Crystal, Space group, Case, Method, Remark, Result, experiment
C4 Hf2 Si1 Zr1, No. 160, -, optPBE-vdW, -, theoretical band gap Eg 0.0 eV, -
Li1 Na1 Se1, No. 67, -, MACE-MPA-0 (machine-learned potential), without LO-TO splitting, ω_max(Γ) 509 cm^-1, -
Rh3Cu2, R-3m, -, r²SCAN+SOC, -, electronic DOS in a window of about ±0.2 eV centered on the Fermi energy 1.032 states/eV per atom, -
Al1 Ga1 P2 Se4 Te4, No. 1, -, GLLB-SC, -, theoretical lowest direct band-gap energy E_dir 1.588 eV, -
Ni3 Si1, No. 225, at the lattice parameters of Mn3Si, HISS, -, theoretical band gap Eg 0.0 eV, "unstrained Ni3 Si1 (Pm-3m): band gap = 0 eV (metallic, no gap)"
ZrCo2Sb2, P-3m1, -, MACE-MPA-0 (machine-learned potential), -, incompressibility 111 GPa, -
Al1 Sc1 Si2, No. 164, -, AM05, -, electronic DOS in a window of about ±0.2 eV centered on the Fermi energy 0.297 states/eV per atom, -
ZrGe, Pnma, -0.75% biaxial strain in the (001) plane, WC, -, electronic DOS in a window of about ±0.2 eV centered on the Fermi energy 0.239 states/eV per atom, -
Al1 As1 Ga1 P1, No. 25, (001) plane strained biaxially by -1%, GW (G₀W₀@r²SCAN), -, theoretical lowest direct band-gap energy E_dir 2.270 eV, -
Fe7 Ni1, No. 10, -, HSE, -, theoretical band gap Eg 0.0 eV, -
I1 Pb1 Sb1 Se2, No. 12, -, GGA-PBEsol, -, theoretical band gap Eg 0.7 eV, -
N1 Sc1, No. 136, -, HSE, -, average electron effective mass 0.50 m0, -